a-InGaZnO<sub>4</sub> (low density, 4.75 g/cc), 8 O atoms (those within 4 Å of the defect) at an O vacancy holding one H (charge -1; as H on metal; the missing O was bonded to 2 In and 1 Ga; nearest metals Ga at 1.6 Å, In at 2.3 Å, Ga at 3.3 Å, In at 3.6 Å and In at 3.7 Å)
functional: r2SCAN
remark: not checked against measurements; a learned potential made the glass; metals trap two of the electrons, and in HSE06 such forms are almost never as stable as charge +1; without the cell's charged background, about 0.2 eV higher per unit of positive charge
site-averaged initial-state O 1s CLBE shift relative to the same sites without the defect: -0.23 eV

amorphous In-Zn-O with In:Zn = 1:1, 11 O atoms (those within 4 Å of the defect) at an O vacancy (charge +2; the missing O was bonded to 4 In; nearest metals In at 2.1 Å, In at 2.3 Å, In at 2.6 Å, In at 2.7 Å and Zn at 3.0 Å)
functional: r2SCAN
remark: not checked against measurements; a learned potential made the glass; includes a lasting rearrangement of the glass; without the cell's charged background, about 0.2 eV higher per unit of positive charge
site-averaged initial-state O 1s CLBE shift relative to the same sites without the defect: -0.05 eV

amorphous In-Ga-Zn oxide (In:Ga:Zn = 1:3:6), 12 O atoms (those within 4 Å of the defect) at an O vacancy (charge 0; the missing O was bonded to 1 Ga and 3 Zn; nearest metals Ga at 1.6 Å, Zn at 1.6 Å, Zn at 1.9 Å, Zn at 2.5 Å and Zn at 3.3 Å)
functional: r2SCAN
remark: not checked against measurements; a learned potential made the glass
site-averaged initial-state O 1s CLBE shift relative to the same sites without the defect: 0.00 eV

amorphous In-Ga-Zn oxide (In:Ga:Zn = 2:1:2), 17 O atoms (those within 4 Å of the defect) at an O vacancy holding two H (charge 0; as two H on metals; the missing O was bonded to 2 In, 1 Ga and 1 Zn; nearest metals Zn at 1.9 Å, In at 2.2 Å, Ga at 2.3 Å, In at 2.6 Å and Zn at 3.1 Å)
functional: r2SCAN
remark: not checked against measurements; a learned potential made the glass; includes a lasting rearrangement of the glass
site-averaged initial-state O 1s CLBE shift relative to the same sites without the defect: 0.14 eV

orthorhombic-phase (100) HfO<sub>2</sub> on top of a-Al<sub>2</sub>O<sub>3</sub>, model's 8 O atoms bonded to two Al and one Hf in the amorphous Al2O3 in a stack
functional: PBEsol on HSE06 geometries
remark: atoms' shifts narrowly missed their lab check; one small model of the interface; the band offset between the layers probably has the wrong sign
mean initial-state O 1s binding-energy shift (relative to the mean line inside the orthorhombic HfO2): -0.41 eV
lowest initial-state O 1s binding-energy shift (relative to the mean line inside the orthorhombic HfO2): -0.85 eV
highest initial-state O 1s binding-energy shift (relative to the mean line inside the orthorhombic HfO2): -0.06 eV

amorphous 1:1:2 indium-gallium-zinc oxide, 14 O atoms (those within 4 Å of the defect) at an O vacancy holding one H (charge -1; as H on metal; the missing O was bonded to 1 Ga and 2 Zn; nearest metals Zn at 1.6 Å, Zn at 1.9 Å, Ga at 2.0 Å, Zn at 2.9 Å and Ga at 3.3 Å)
functional: r2SCAN
remark: not checked against measurements; a learned potential made the glass; it may ionize in a larger cell; metals trap two of the electrons, and in HSE06 such forms are almost never as stable as charge +1; without the cell's charged background, about 0.2 eV higher per unit of positive charge
site-averaged initial-state O 1s CLBE shift relative to the same sites without the defect: -0.09 eV

amorphous In-Ga oxide (In:Ga = 1:1), 108 O atoms, defect-free, quenched sample 2
functional: r2SCAN
remark: not checked against measurements; a learned potential made the glass
average initial-state O 1s binding energy shift of the 4 atoms bonded to 1 In and 3 Ga, relative to the average over all O atoms: 0.33 eV

amorphous In-Ga-Zn oxide (In:Ga:Zn = 1:3:2), 13 non-hydroxyl O atoms (those within 4 Å of the defect) at interstitial H (charge +1; as a hydroxyl; nearest metals Zn at 2.5 Å, In at 2.7 Å, Zn at 2.8 Å, Ga at 3.0 Å and Zn at 3.0 Å)
functional: r2SCAN
remark: not checked against measurements; a learned potential made the glass; without the cell's charged background, about 0.2 eV higher per unit of positive charge
site-averaged initial-state O 1s CLBE shift relative to the same sites without the defect: 0.15 eV

amorphous 5:1:3 indium-gallium-zinc oxide, 10 O atoms (those within 4 Å of the defect) at interstitial H (charge -1; as H on metal; nearest metals Zn at 1.7 Å, In at 1.8 Å, Zn at 2.6 Å, Zn at 3.1 Å and Ga at 3.2 Å)
functional: r2SCAN
remark: not checked against measurements; a learned potential made the glass; usually not the lowest form at this charge; without the cell's charged background, about 0.2 eV higher per unit of positive charge
site-averaged initial-state O 1s CLBE shift relative to the same sites without the defect: -0.10 eV

amorphous In2O3, 11 non-hydroxyl O atoms (those within 4 Å of the defect) at interstitial H (charge +1; as a hydroxyl; nearest metals In at 2.6 Å, In at 2.7 Å, In at 2.8 Å, In at 2.9 Å and In at 3.1 Å)
functional: r2SCAN
remark: not checked against measurements; a learned potential made the glass; without the cell's charged background, about 0.2 eV higher per unit of positive charge
site-averaged initial-state O 1s CLBE shift relative to the same sites without the defect: 0.17 eV

amorphous 3:1:1 indium-gallium-zinc oxide, 22 O atoms (those within 4 Å of the defect) at an O vacancy holding one H (charge -1; as H on metal; the missing O was bonded to 2 In and 1 Zn; nearest metals In at 1.6 Å, In at 2.1 Å, In at 2.2 Å, Zn at 2.6 Å and Zn at 3.1 Å)
functional: r2SCAN
remark: not checked against measurements; a learned potential made the glass; it may ionize in a larger cell; metals trap two of the electrons, and in HSE06 such forms are almost never as stable as charge +1; without the cell's charged background, about 0.2 eV higher per unit of positive charge
site-averaged initial-state O 1s CLBE shift relative to the same sites without the defect: 0.07 eV

amorphous 2:1:1 indium-gallium-zinc oxide, 10 O atoms (those within 4 Å of the defect) at an O vacancy (charge +2; the missing O was bonded to 1 In and 2 Ga; nearest metals Ga at 2.3 Å, In at 2.5 Å, Ga at 2.6 Å, In at 3.1 Å and In at 3.6 Å)
functional: r2SCAN
remark: not checked against measurements; a learned potential made the glass; without the cell's charged background, about 0.2 eV higher per unit of positive charge
site-averaged initial-state O 1s CLBE shift relative to the same sites without the defect: -0.26 eV

amorphous 3:2:1 indium-gallium-zinc oxide, 12 O atoms (those within 4 Å of the defect) at an O vacancy holding one H (charge +1; as H on metal; the missing O was bonded to 3 In and 1 Ga; nearest metals In at 1.9 Å, In at 2.2 Å, In at 2.6 Å, Ga at 2.7 Å and In at 3.8 Å)
functional: r2SCAN
remark: not checked against measurements; a learned potential made the glass; without the cell's charged background, about 0.2 eV higher per unit of positive charge
site-averaged initial-state O 1s CLBE shift relative to the same sites without the defect: 0.01 eV

amorphous In-Ga-O with In:Ga = 3:1, 12 O atoms (those within 4 Å of the defect) at interstitial H (charge -1; as H on metal; nearest metals In at 1.8 Å, In at 2.1 Å, In at 3.1 Å, In at 3.5 Å and In at 3.7 Å)
functional: r2SCAN
remark: not checked against measurements; a learned potential made the glass; usually not the lowest form at this charge; without the cell's charged background, about 0.2 eV higher per unit of positive charge
site-averaged initial-state O 1s CLBE shift relative to the same sites without the defect: -0.22 eV

amorphous-phase Ga<sub>2</sub>O<sub>3</sub>, 12 O atoms (those within 4 Å of the defect) at an O vacancy (charge +2; the missing O was bonded to 4 Ga; nearest metals Ga at 2.1 Å, Ga at 2.2 Å, Ga at 2.3 Å, Ga at 2.4 Å and Ga at 3.3 Å)
functional: r2SCAN
remark: not checked against measurements; a learned potential made the glass; without the cell's charged background, about 0.2 eV higher per unit of positive charge
site-averaged initial-state O 1s CLBE shift relative to the same sites without the defect: 0.33 eV

monoclinic ZrO<sub>2</sub>(010) slab contacted on both sides by TiN(001), model's 39 O atoms bonded to four Zr in the monoclinic ZrO2(010) in a stack
functional: PBEsol on r²SCAN geometries
remark: atoms' shifts narrowly missed their lab check; one small model of the interface; the stack has a lower, rebuilt form; the stack's own moments are left out; the shift's zero is unsure by a few tenths of an eV
average initial-state O 1s core-level shift relative to the mean binding energy 3–5.5 Å from the metal in monoclinic ZrO<sub>2</sub>(010): 0.35 eV
lowest initial-state O 1s XPS chemical shift, referenced to the average peak position in monoclinic ZrO<sub>2</sub>(010) between 3 and 5.5 Å from the metal: -0.13 eV
maximum initial-state contribution to the O 1s chemical shift with respect to the average over monoclinic ZrO<sub>2</sub>(010) sites 3 to 5.5 Å from the metal: 0.74 eV

amorphous 1:4:1 indium-gallium-zinc oxide, 11 O atoms (those within 4 Å of the defect) at an O vacancy (charge +2; the missing O was bonded to 3 Ga; nearest metals Ga at 1.8 Å, Ga at 2.1 Å, Ga at 2.3 Å, In at 2.8 Å and Ga at 3.3 Å)
functional: r2SCAN
remark: not checked against measurements; a learned potential made the glass; includes a lasting rearrangement of the glass; without the cell's charged background, about 0.2 eV higher per unit of positive charge
site-averaged initial-state O 1s CLBE shift relative to the same sites without the defect: 0.34 eV

amorphous 5:1:6 indium-gallium-zinc oxide, 11 O atoms (those within 4 Å of the defect) at an O vacancy (charge 0; the missing O was bonded to 3 In; nearest metals In at 1.3 Å, In at 2.2 Å, In at 3.0 Å, Zn at 3.3 Å and In at 3.3 Å)
functional: r2SCAN
remark: not checked against measurements; a learned potential made the glass; includes a lasting rearrangement of the glass
site-averaged initial-state O 1s CLBE shift relative to the same sites without the defect: -0.04 eV

amorphous 3:1:2 indium-gallium-zinc oxide, 11 non-hydroxyl O atoms (those within 4 Å of the defect) at interstitial H (charge -1; as a hydroxyl; nearest metals In at 2.3 Å, In at 2.4 Å, In at 2.4 Å, In at 2.8 Å and In at 2.9 Å)
functional: r2SCAN
remark: not checked against measurements; a learned potential made the glass; it may ionize in a larger cell; metals trap two of the electrons, and in HSE06 such forms are almost never as stable as charge +1; without the cell's charged background, about 0.2 eV higher per unit of positive charge
site-averaged initial-state O 1s CLBE shift relative to the same sites without the defect: 0.00 eV

amorphous 1:2:1 indium-gallium-zinc oxide, 12 non-hydroxyl O atoms (those within 4 Å of the defect) at interstitial H (charge -1; as a hydroxyl; nearest metals Zn at 2.4 Å, Ga at 2.5 Å, Zn at 2.6 Å, Ga at 2.7 Å and Zn at 2.7 Å)
functional: r2SCAN
remark: not checked against measurements; a learned potential made the glass; it may ionize in a larger cell; metals trap two of the electrons, and in HSE06 such forms are almost never as stable as charge +1; without the cell's charged background, about 0.2 eV higher per unit of positive charge
site-averaged initial-state O 1s CLBE shift relative to the same sites without the defect: -0.06 eV